Computed values

| crystal | space group | system | theory | remark | result |
|---|---|---|---|---|---|
| a parallel bilayer of MoS2 midway between AbA BcB and AbA CaC stacking | - | sites lettered from the bottom, anions in capitals | rev-vdW-DF2 | not checked against measurements; sensitive to the choice of valence shells | relative stacking energy (AbA BcB set to zero) 16.21 meV per unit cell; interlayer distance between facing atomic planes 3.136 Å |
| monoclinic ZrO2 | P21/c | Cu on Zr's site, in its lowest form at each charge | HSE06 | the supercell may bias an open shell's anisotropy; not checked against measurements | formation energy change ΔE_form at the VBM for defect charge -2 and a -1.5% hydrostatic change in cell volume 44 meV; formation energy change ΔE_form at the VBM for defect charge -2 and a +1.5% hydrostatic change in cell volume -35 meV; ΔE_form (-2% biaxial strain, (001) plane, q = -2, E_F at VBM) 336 meV; ΔE_form (+2% biaxial strain, (001) plane, q = -2, E_F at VBM) -218 meV; strain-induced shift in formation energy for charge state q = -2 with E_F at the valence band maximum, uniaxial stress along [100], ε = -1% 59 meV; strain-induced shift in formation energy for charge state q = -2 with E_F at the valence band maximum, uniaxial stress along [100], ε = +1% -65 meV |
| CH2-bridged OSG (SiCOH) with CH2 at 25% of the bridging sites (modeled as Si32C16O48H32) | - | reaction Si-C + HCl → Si-Cl + H-C of one molecule with one Si-C bond, precursor complex at one representative site, r(Si–C) = 1.86 Å, first shell of attacked Si: 2 O + 2 C, of leaving C: 2 H + 2 Si, at 107°, 110° and 115° from the C–Si bond | r²SCAN+rVV10 | the glass is a bond-switching model | Bader charge on Si at the site of attack 3.04 e; Bader charge of the leaving carbon -1.44 e; net Bader charge on the reacting molecule's Cl -0.44 e; AIM charge on the hydrogen atom being transferred 0.40 e |
| the gas-phase ion-pair formation e⁻ + Si(OMe)3(OAc) → Si(OMe)2(OAc)⁺ + OCH3⁻ + e⁻ | - | - | r²SCAN-D4//ωB97X-D3(BJ) | not checked against measurements | 0 K thermochemical limit for the reaction 8.91 eV |
| elementary step Al(CH3)I* + * → Al(CH3)* + I* on Mo(110) | - | - | rev-vdW-DF2 | this method puts whole depositions too far uphill; an adsorbate has partly split; a pose with a barely broken bond is lower | ΔE_rxn (species adsorbed separately) -0.30 eV |
| N on O's site in amorphous InGaZnO4 (cooled at 270 K/ps) | - | at an O site originally bonded to Zn at 1.89 Å, Zn at 1.95 Å, Zn at 2.10 Å, In at 2.17 Å | HSE06 | a learned potential made the glass; not checked against measurements, and a related check on crystals missed; a single hole may be bound too weakly; one site in one model | charge-state transition level (+/0) under the CBM 0.77 eV; charge-state transition level (0/-) under the CBM 1.22 eV; charge-state transition level (+/0) referenced to the VBM 1.64 eV; charge-state transition level (0/-) referenced to the VBM 1.20 eV |
| bare Si(100) slab with p(2×2) dimer buckling | - | surface Si atom (bonded to 3 Si, and to N of the adsorbate; 0.2 Å below the adsorbate-free surface's top heavy atom) beside reacted SiMe3(NHSiMe3) (split into C3H9Si (on Si) and C3H10NSi (on Si)), at a coverage of 0.85/nm² | r²SCAN ΔSCF on r²SCAN+rVV10 geometries | its lab check passed, but had no case like this; other products may be lower | E_B(Si 2p3/2) (adsorbate-free surface E_vac = 0, calibrated to one experimental line) 104.74 eV; E_B(Si 2p3/2) − E_B(substrate Si 2p3/2) 0.50 eV; ΔBE_initial(Si 2p3/2) vs. substrate peak 0.22 eV; ΔBE_final(Si 2p3/2) vs. substrate peak 0.28 eV |
| Al-doped HfO2/SiO2 on Si(001) | - | O atom (bonded to 2 Si at 1.59 to 1.66 Å with an angle of 150°; 3.3 Å from the defect's centre; 1.0 Å into the amorphous SiO2 from the Si/SiO2 interface at the channel's upper face) at a Si dangling bond (backed by three Si) (charge -1; 0.3 Å into the Si from the Si/SiO2 interface at the channel's upper face) in a stack | PBEsol ΔSCF on HSE06 geometries | atoms' shifts narrowly missed their lab check; one small model of the interface | ΔE_B(O 1s) relative to the same atom in the defect-free system -0.44 eV; initial-state term of ΔE_B(O 1s) relative to the same atom in the defect-free model -0.41 eV; screening part of the defect-induced O 1s core-level shift (same atom, with vs. without the defect) -0.03 eV |
| GaS monolayer, free-standing, with one top-side S point vacancy and one Ag atom | - | - | RPBE on r²SCAN+rVV10 geometries | not checked against measurements | penetration barrier from above, relative to the landing site 2.12 eV; activation energy for passing through the sheet from below, starting from the landing site 1.44 eV |
| clean AlN(11-20) | - | reaction In(CH3)3(g) → In(CH3)2* + CH3* (dissociative adsorption; In(CH3)2 goes to the N atom and CH3 to the Al atom) at two bonded surface atoms (bare Al and bare N), 1.07 nm² cell | r²SCAN+rVV10 | - | ZPE correction to the adsorption energy of the unreacted adsorbed state 0.08 eV |
| gas-phase ligand-exchange reaction NbBr5 + Al(C2H5)3 → Nb(C2H5)Br4 + Al(C2H5)2Br | - | - | PW6B95-D3(BJ)//ωB97X-D3(BJ) | not checked against measurements | ΔH of reaction at 298 K -64.9 kJ/mol |
| GaP | F-43m, cubic | substitutional Ge on the P sublattice at an anti-phase boundary on (110), translated along the interface relative to the ideal geometry, total charge -1 | r²SCAN (VASP) | not checked against measurements; the reference site may not be converged | E_seg at the site nearest the fault plane, negative for binding -0.399 eV |
| Fe | Im-3m | Cr on Fe's site at the 1/2⟨111⟩ edge dislocation, Burgers vector 1/2⟨111⟩, line along ⟨112⟩, glide plane (110), one defect per 7.0 Å of line | RPBE | - | Cr nearest-neighbour distance at the dislocation core 2.47 Å; q_Löwdin(Cr) at the dislocation core 0.29 e; separation between the most favourable binding site and the centre of the dislocation core 1.6 Å; Voronoi excess volume of its most favourable core site before segregation 16.6 % |
| a-SiN:H ([H] = 20 at.%, cell composition Si44N62H26) | - | reaction Si-N + H2 → Si-H + H-N of one molecule with one Si-N bond, one representative bond, d(Si–N) = 1.71 Å, forming ∠Si–N–Si = 111° and 131°, attacked Si bound to 4 N, leaving N to 3 Si | rev-vdW-DF2 on r²SCAN+rVV10 geometries | the same calculation in r2SCAN+rVV10 missed its lab check on reaction energies; the glass is a bond-switching model; the attacked bond doesn't fully break | overall reaction energy from the free gas molecule and guest-free glass to the product (negative if downhill) 1.73 eV |
| bare MgO (100) substrate | - | Zr atom (bonded to 3 N and 5 C, and to O of the surface) of intact adsorbed ZrCp(NMe2)3, at a coverage of 0.71/nm² | HSE06 ΔSCF on r²SCAN+rVV10 geometries | not checked against measurements; a bond of the surface opens; less sure for a transition metal in a compound | core-level Zr 3d5/2 binding-energy shift (relative to Zr bonded to 3 N and 5 C in gaseous ZrCp(NMe2)3) 0.18 eV |
| the reaction Ru(CH3)Cp(CO)2* → RuCp(CO)2* + CH3* on Ru(0001) | - | - | rev-vdW-DF2 | it probably has a faster way to split | breaking Ru-C bond distance at the TS 2.47 Å; magnitude of the imaginary frequency at the transition state in the rigid-slab approximation 356 cm-1; Q_ads^TS (Bader, net) -0.87 e; ΔE_ZPE‡ for the forward reaction -0.10 eV |
| amorphous SiO2 with 4.1 OH per nm² | - | band of the bend of OH bonded to Si (mixed with the Si-O stretch of OH bonded to Si; motion of the slab's own bonds; the lower in wavenumber of 2 such; one mode per cell) at the reacting site before the step O-H* + O-SiH3* → (O)2SiH2* + H2 (earlier: SiH3(NiPr2) binds at O-H and loses NiPr2 as HNiPr2), 1.5 nm² cell | rev-vdW-DF2 | not checked against measurements; one small patch, and a learned potential made the glass | I_IR per cell (E ⊥ surface) 8.4 km/mol |
| wurtzite GaN | P63mc, hexagonal | Si substitutional on Ga adjacent to the N vacancy, M_tot = 1 μ_B at q = +3, M_tot = 0 μ_B at q = +2, metastable state at q = +3 | HISS | one charge is never the lowest (negative U); the pair isn't bound at some charges; such values missed their lab check | vertical optical emission energy, conduction band to defect, charge +3 before capture 2.45 eV; vertical valence-band-to-defect transition energy, initial charge +3 1.61 eV |
| Cu | Fm-3m, cubic | complex of two fluorine atoms replacing two copper atoms, 108-site supercell, 5.12 Å apart, on lattice sites 4.37 Å apart, sharing no host neighbours | PBEsol on rescaled r²SCAN geometries | the same calculation in r2SCAN missed its lab check on indium's pairs in Cu and Ag | pair binding energy (positive when binding is favorable) 0.012 eV |
| non-crystalline In–Ga–Zn oxide with [In]:[Ga]:[Zn] = 1:2:1 | - | O atom (bonded to 2 Ga and 1 Zn; 3.80 Å from the defect) at interstitial H (charge -1; as H on metal; nearest metals Ga at 1.5 Å, Ga at 2.7 Å, In at 2.8 Å, Ga at 3.0 Å and Ga at 3.0 Å) | r2SCAN | not checked against measurements; a learned potential made the glass; usually not the lowest form at this charge; includes a lasting rearrangement of the glass; without the cell's charged background, about 0.2 eV higher per unit of positive charge; with the core hole its sign may differ | initial-state contribution to the O 1s binding energy shift from the average over O atoms in the defect-free film 0.19 eV; initial-state O 1s core-level binding energy shift relative to the same atom in the defect-free structure 0.04 eV |
| perovskite modification of LaLuO3 | - | (001)-oriented film under -3% biaxial strain, space group P21/m | r²SCAN+rVV10 | not checked against measurements | effective co-ordination number of lutetium 5.9; maximum lutetium offset with respect to its site in the ideal structure 0.00 Å; maximum oxygen offset with respect to its site in the ideal structure 0.75 Å |
| an isolated pair of neutral Mn and Xe atoms | - | lowest electronic state found, spin-unrestricted | scalar-relativistic r²SCAN | - | ⟨S²⟩(R = 2.2 Å) 8.80; ⟨S²⟩(R = 2.4 Å) 8.80; ⟨S²⟩(R = 2.6 Å) 8.80; ⟨S²⟩(R = 2.8 Å) 8.79; ⟨S²⟩(R = 3 Å) 8.79; ⟨S²⟩(R = 3.25 Å) 8.78 |
| fluorine interstitial (F_i) in a-In-Ga-Zn-O with In:Ga:Zn = 1:1:2 | - | mean over sites, Fermi level at the conduction band minimum, against ½F2 | DD-PBE0 | a learned potential made the glass; not checked against measurements | E_form, charge state -1 -3.62 eV |
| non-crystalline In–Ga–Zn oxide with [In]:[Ga]:[Zn] = 2:1:3 | - | 90 O atoms, quenched structure 1, no defects | r²SCAN with semicore states | such values missed their lab check; a learned potential made the glass | average magnitude of the ¹⁷O quadrupole coupling constant C_Q over all O atoms 2.89 MHz; ⟨abs(C_Q)⟩ of ¹⁷O over the 21 sites with 3 metal–O bonds each 4.28 MHz; ⟨abs(C_Q)⟩ of ¹⁷O over the 68 sites with 4 metal–O bonds each 2.50 MHz |
| stack of α-In2Se3-type In2S3 (fourfold side up), α-In2Se3-type In2S3 (fourfold side down) and α-In2Se3-type In2S3 (fourfold side down) (bottom to top) in AcBbA BcCaB CaAbC stacking | - | bottom-up stacking notation, uppercase anions | rev-vdW-DF2 with spin-orbit coupling | not checked against measurements; rough, as the gap is nearly or fully closed | share of the CBM partial charge density in layer 2 from the bottom 7 %; share of the CBM partial charge density in layer 3 from the bottom 88 % |
| vacant O site near the boundary between non-crystalline Al2O3 and non-crystalline InGaZn4O7 | - | 1.3 Å into the amorphous Al2O3 from interface 2, total charge +1, reaction: H in the O vacancy → the vacancy + H on a nearby anion | r2SCAN | one path at one site in one model; the products have a lower arrangement; not checked against measurements | reverse reaction barrier 0.18 eV; energy change of the reaction (products minus reactants) 1.62 eV |
| gamma-InSe | R3m, rhombohedral | interstitial Mg, atoms exchanged with reservoirs of the pure elements | rev-vdW-DF2 with HSE06 band edges | a lower state may be missing; not checked against measurements | formation energy with the Fermi level at midgap -0.58 eV; equilibrium charge state for a mid-gap Fermi level 2 e |
| bare tungsten(110) | - | tricarbonyl(trimethylenemethane)ruthenium adsorbed on a full inhibitor layer of acetylacetone (enol) (bound by Hacac → C5H7O2* + ½ H2; 2.7 per nm²), less one molecule per cell,, 1.48 nm² surface unit cell | r²SCAN+rVV10 | not checked against measurements | molecular adsorption energy (negative if bound) -4.81 eV |
| Ti5Si3 | P63/mcm | randomly placed Ti atoms on Si sites, 6.2 per 100 lattice sites, or 17% of the Si sites, atoms at rest, averaged over directions | LDA + Kubo-Greenwood on PBEsol geometries | not checked against measurements; may be somewhat high, as the method gives the perfect crystal a resistivity too; the host has few or slow carriers, so it may be off severalfold | residual electrical resistivity 168 micro-ohm cm; specific residual resistivity of the defects ρ_0/c 27 μΩ cm per % of sites |
| rutile-type TiO2 with 1 Zr substituted for Ti per 8 formula units | - | (001)-oriented film under -2% biaxial strain, space group C2/m | r²SCAN+rVV10 | not checked against measurements | effective co-ordination number of zirconium 6; maximum zirconium offset with respect to its site in the ideal structure 0.00 Å; maximum oxygen offset with respect to its site in the ideal structure 0.13 Å |
| gas-phase reaction CFCOH → CFCO + H | - | - | a collision-limit estimate on r²SCAN-D4//PBE0-D3(BJ) with Lindemann falloff | not checked against measurements | upper bound on the rate constant as log10(k/s⁻¹), 300 °C, 100 Pa N2 -7.8 |
| SiBr4 surface species on a Mo3Si(110) slab with silicon termination | - | - | detailed balance with unit sticking on r²SCAN+rVV10//rev-vdW-DF2 | the same calculation in rev-vdW-DF2 missed its lab check on binding energies | log10 k_des(200 °C) in s⁻¹ 10.0; log10 k_des(300 °C) in s⁻¹ 11.0; log10 k_des(400 °C) in s⁻¹ 11.7 |